First-principles data

With ωB97M-V//ωB97X-D3(BJ), we obtain for the product-side complex on the gas-phase pathway from MoOF4 + Si(NH2)3 to MoOF3 + SiF(NH2)3 (doublet; second reactant: a molecular model of a K centre, which is a threefold Si with an unpaired electron; surface modeled: silicon nitride) (remark: not checked against measurements) an enthalpy relative to the separated reactants at 298 K of -444.3 kJ/mol.